## monoclinic hafnia, (S_O + Sn_Hf) complex, charge -1, spin 1/2, on the O site with 3 Hf at a mean 2.08 Å, about C1 symmetry, nucleus: Hf with 7 O at 2.06 to 2.20 Å, 3.88 Å from the atom with the most spin
PBEsol on HSE06 geometries results
remark: this charge is never the stable one
∫(ρ↑ − ρ↓) dV over the atom's Voronoi cell: 0.011 electrons